With r2SCAN+rVV10, we obtain for RbNa2Sn2Cl7 (space group Imm2) a Na quadrupolar coupling constant C_Q (absolute value) of 1.13 MHz, a highest NQR transition frequency for Na of 0.613 MHz, a V_zz at the Sn nucleus of -7.99 ×10²¹ V/m² and a tin electric field gradient (EFG) asymmetry parameter of 0.06.
With r2SCAN meta-GGA, we obtain for La5AlSi2O13 (space group #6) a stiffness matrix element C11 of 193 GPa, a stiffness matrix element C12 of 97.3 GPa, a stiffness matrix element C13 of 78.7 GPa, a stiffness matrix element C22 of 250 GPa, a stiffness matrix element C23 of 94.7 GPa and a stiffness matrix element C33 of 191 GPa.
Calculations on RhSi (rhodium silicide) (space group #14) with r2SCAN meta-GGA yield a stiffness matrix element C11 of 361 GPa, a stiffness matrix element C12 of 177 GPa, a stiffness matrix element C13 of 129 GPa, a stiffness matrix element C22 of 428 GPa, a stiffness matrix element C23 of 143 GPa and a stiffness matrix element C33 of 217 GPa.
With r2SCAN+rVV10, we obtain for BaSr2Pt (space group #63) a worst-axis ρ_0λ of 51.1 ×10⁻¹⁶ Ω m².